Q: What does ωB97M-V//PBE0-D3(BJ) give for gaseous VCl3(NH2)?
A: The ground-state spin multiplicity is 2.

Q: What does HSE06 give for oxygen interstitial near the heterointerface of an amorphous HfO₂ film on amorphous InGaZnO₄ (0.5 Å into the amorphous HfO2 from interface 1, bonded to 1 O + 1 Zn at charge +2, bonded to 1 Hf + 1 In + 1 Zn at charge -2) (remark: one site in one model; the defect moves or rebonds away from this site; its depth differs with its charge)?
A: The net spin moment (charge state -2) is 0.00 μB, the length of the O atom's shortest bond, to Zn (charge state -2) is 1.996 Å and the intrinsic atomic orbital (IAO) charge of the O atom (charge state -2) is -0.97 e.

Q: What does PBEsol ΔSCF on HSE06 geometries give for a Zn atom (bonded to 4 O at 1.90 to 2.16 Å and 1 Zn at 2.69 Å; 4.4 Å from the defect's centre; 4.4 Å into the amorphous InGaZn4O7 from the interface) at C on O's site with added H (charge +4; spin moment 1 μB; 1.6 Å into the amorphous InGaZn4O7 from the interface) in a stack of a-Al₂O₃ on a-InGaZn₄O₇ (remark: atoms' shifts narrowly missed their lab check; one small model of the interface; the mean of any spin-split line; includes a wider rearrangement of the stack; a lower structure may be missing)?
A: The core-level Zn 2p binding-energy shift (relative to the same atom without the defect) is 1.08 eV.

Q: What does HISS give for an O vacancy–N complex near the amorphous Al₂O₃/bixbyite In₂O₃(001) interface (within non-crystalline Al₂O₃, 1.9 Å from interface no. 1) (remark: one site in one model; includes a wider rearrangement of the stack; a lower structure may be missing; not checked against measurements)?
A: The binding energy (positive if bound) relative to a free N atom (charge +2 before and after) is 0.73 eV, the binding energy (positive if bound) relative to a free N atom (Fermi level at the VBM of bixbyite In2O3) is 2.26 eV, the binding energy (positive if bound) relative to a free N atom (Fermi level at mid-gap of bixbyite In2O3) is 0.73 eV and the binding energy (positive if bound) relative to a free N atom (Fermi level at the CBM of bixbyite In2O3) is 2.79 eV.

Task: estimate the ωB97M-V/SMD//B3LYP-D4 result for the aqueous cleavage of the Si-Si bond of SiH(OH)2-SiH3 (a cluster model of silicon) by HF (3 further explicit waters, etchant at 1 mol/L, associative path) (remark: this method missed its lab check).
Answer: gas-phase electronic part of the Gibbs energy barrier at 25 °C 74.6 kJ/mol, continuum solvation part of the Gibbs energy barrier at 25 °C -53.9 kJ/mol, zero-point part of the Gibbs energy barrier at 25 °C 2.8 kJ/mol, thermal enthalpy part of the Gibbs energy barrier at 25 °C 0.3 kJ/mol and entropic (-TΔS) part of the Gibbs energy barrier at 25 °C 44.5 kJ/mol

Q: What does r²SCAN+rVV10 give for AlMe2(OiPr) adsorbed on AlN(0001), with NH2 on three in four of the top Al atoms and NH3 on the rest (molecular adsorbate, areal density 1.00 nm⁻²) (remark: the slab has an unscreened polarization field)?
A: The net Bader charge on the adsorbate is 0.02 e and the vacuum level shift on adsorption is 0.74 eV.

Q: What does DD-r²SCAN give for Si-site Ir in β-Si₃N₄ [P6₃/m, No. 176] (net spin moment: 1 μB for charge -4, 0 μB for charge -5) (remark: an unsure charge correction)?
A: The mass-weighted displacement ΔQ between the charge states (-4/-5) is 2.01 amu^½ Å and the largest displacement of an atom between the charge states (-4/-5) is 0.13 Å.

Q: What does LAK on r²SCAN geometries give for a Ga atom (bonded to 5 O at 1.91 to 2.09 Å) in amorphous phase of In-Ga-Zn-O with 2:1:2 cation stoichiometry (defect-free, melt-quenched sample 1) (remark: such values missed their lab check; a learned potential made the glass)?
A: The quadrupole coupling C_Q of ⁷¹Ga is -15.9 MHz.